First-principles data

compound, symmetry, system, functional, result
orthorhombic AgAl4Co2Ni(100) surface, No. 65, 6.0-Å-thick slab, r²SCAN, surface energy 1.84 J/m²
Cu2S3Sn, -, "(010)-cut slab, ~11 Å thick, indexed on the ordered crystal's axes, outermost S replaced by Te", rev-vdW-DF2, work function 4.11 eV
orthorhombic Hg2SeTe(100) surface, No. 31, 9.0-Å-thick slab, HSE12, calculated band gap 1.54 eV
orthorhombic AgAu3Sn2, No. 63, -, r²SCAN, density of states within about 0.4 eV of the Fermi level 0.359 states/eV per atom